Calculated properties

compound, symmetry, case, functional, remark, top optical phonon [cm-1]
ScTe, P6₃/mmc, biaxially strained by +1.6% in the (0001) plane, WC, without LO-TO splitting, 227
SrAl₂Te₄, I422, "-2.25% biaxial strain parallel to (001), zero out-of-plane strain", PBEsol, without LO-TO splitting, 345